With r²SCAN, we obtain for Nb2VC2 (C2/m) a ρ_calc of 7.09 g/cm³, a formation energy with respect to competing phases of 37 meV/atom, an atomisation energy per atom of 7.16 eV atom⁻¹ and a total density of states (TDOS) at EF of 0.41 per eV per atom.
Calculations on Pb12Ti11TcO35F (Fmm2) with HSEsol yield a ρ_calc of 8.20 g/cm³.
Calculations on Mg3Sc6Hf2Te16 (P-3m1) with r2SCAN+rVV10 yield a ρ_calc of 5.75 g/cm³, a formation energy with respect to competing phases of 25 meV/atom and an atomisation energy per atom of 4.34 eV atom⁻¹.
With r²SCAN, we obtain for CaHfTeO6 (Pna21) a ρ_calc of 6.45 g/cm³, a formation energy with respect to competing phases of -14 meV/atom and an atomisation energy per atom of 5.67 eV atom⁻¹.
Calculations on Ag2InBSe4 (I-4) with r²SCAN yield a ρ_calc of 5.81 g/cm³, a formation energy with respect to competing phases of 32 meV/atom and an atomisation energy per atom of 3.38 eV atom⁻¹.
With r2SCAN+rVV10, we obtain for Sc6In2N5 (P63/mmc) a ρ_calc of 5.18 g/cm³, a formation energy with respect to competing phases of 35 meV/atom, an atomisation energy per atom of 6.01 eV atom⁻¹ and a total density of states (TDOS) at EF of 0.23 per eV per atom.
With r²SCAN, we obtain for V2SiC (P63/mmc) a ρ_calc of 5.27 g/cm³, a formation energy with respect to competing phases of 41 meV/atom, an atomisation energy per atom of 5.99 eV atom⁻¹ and a total density of states (TDOS) at EF of 0.48 per eV per atom.
With r²SCAN, we obtain for Sc4Co7Ge (P-3m1) a ρ_calc of 6.52 g/cm³, a formation energy with respect to competing phases of 20 meV/atom, an atomisation energy per atom of 4.78 eV atom⁻¹ and a total density of states (TDOS) at EF of 0.82 per eV per atom.
Calculations on Ba2Pt2ZnIn (P-4m2) with r²SCAN yield a ρ_calc of 8.77 g/cm³, an atomisation energy per atom of 3.92 eV atom⁻¹ and a total density of states (TDOS) at EF of 0.389 per eV per atom.
Calculations on GaAl2GeSiAs3 (R3m) with r²SCAN yield a ρ_calc of 4.14 g/cm³, a formation energy with respect to competing phases of 39 meV/atom and an atomisation energy per atom of 3.78 eV atom⁻¹.
With r²SCAN, we obtain for RbYPt4 (R-3m) a ρ_calc of 13.31 g/cm³, a formation energy with respect to competing phases of 59 meV/atom, an atomisation energy per atom of 5.30 eV atom⁻¹ and a total density of states (TDOS) at EF of 0.60 per eV per atom.
With r²SCAN, we obtain for Cs2La6Ge5Se7 (P1) a ρ_calc of 5.06 g/cm³, a formation energy with respect to competing phases of 125 meV/atom and an atomisation energy per atom of 4.63 eV atom⁻¹.
With r²SCAN, we obtain for Ti10ON10 (P4/mmm) a ρ_calc of 4.74 g/cm³, an atomisation energy per atom of 6.58 eV atom⁻¹ and a total density of states (TDOS) at EF of 0.289 per eV per atom.
With r²SCAN, we obtain for Mg4PoSe3 (P-6m2) a ρ_calc of 5.00 g/cm³, a formation energy with respect to competing phases of 88 meV/atom and an atomisation energy per atom of 3.29 eV atom⁻¹.
Calculations on Mg24CrV5O30 (P1) with r2SCAN+U yield a ρ_calc of 3.99 g/cm³ and a formation energy with respect to competing phases of 28 meV/atom.
With r²SCAN, we obtain for MgNb2O4 (Cc) a ρ_calc of 5.79 g/cm³ and an atomisation energy per atom of 6.44 eV atom⁻¹.